First-principles data

Mg2Cd2SSe3 (space group P3m1) | DFT (r2SCAN) | lowest ω_opt(Γ) (< 0 if imaginary): 31.52 cm⁻¹
HfCo2Si2 (space group I4/mmm), +2.4% shear, axes [100] and [001] | DFT (r2SCAN) | lowest ω_opt(Γ) (< 0 if imaginary): 135.5 cm⁻¹
BeRb2Cs2AsP (space group R3m), (0001) in-plane biaxial strain of +2.25%, no out-of-plane cell relaxation | DFT (r2SCAN) | lowest ω_opt(Γ) (< 0 if imaginary): 29.85 cm⁻¹
Ag3As11 (space group Cm), -2% biaxial strain in the (001) plane | MACE-MPA-0 (machine-learned potential) | lowest ω_opt(Γ) (< 0 if imaginary): 37.42 cm⁻¹